Computed values

When TiGe2O6 [Cc] is calculated with r2SCAN, the ΔE_f is -2.23 eV per atom.
We ran r2SCAN on the (02-21) facet of Tc3Co [R-3m] and found that its vacuum work function is 4.71 eV.
When the (0001) facet of KMg4P3 [R-3m] is calculated with r2SCAN, the ionization energy is 1.79 eV.
We ran r2SCAN on SrCa2Ni3Ir3 [P2] and found that its G-modulus is 58 GPa and its Young's modulus of elasticity is 151 GPa.
When Ga3Sn4Sb3O20 [Cmm2] is calculated with LDA, the B_0 is 213 GPa.
When RbMg6(BF4)F12 [C2/m] is calculated with r2SCAN, the G-modulus is 21 GPa and the Young's modulus of elasticity is 55 GPa.
When K2Ge2SiO7 [P-421m] is calculated with r2SCAN+rVV10, the magnetization M is 0.00 Bohr magnetons per atom.
We ran r2SCAN on a dilute O solute in MoRe4C3 [P-6m2] and found that its enthalpy of solution of O substituting for C is -1.60 eV, its enthalpy of solution of O substituting for C at the solubility limit is 1.52 eV and its volume change per O atom substituting for C is 0.0 Å3.
We ran PBEsol on the (21-30) facet of Zr5CSb3 [P63/mcm] and found that its vacuum work function is 4.15 eV.
We ran r2SCAN+U on Co2Fe3(BO3)5 [C2/c] and found that its ρ is 4.32 g/cm^3 and its energy above the convex hull of competing phases is 29 meV per atom.
When Ge2Te3 [P-31m] is calculated with r2SCAN+rVV10, the magnetization M is 0.00 Bohr magnetons per atom.
When Li3Au5 [Cmmm] is calculated with r2SCAN, the B_0 is 87 GPa.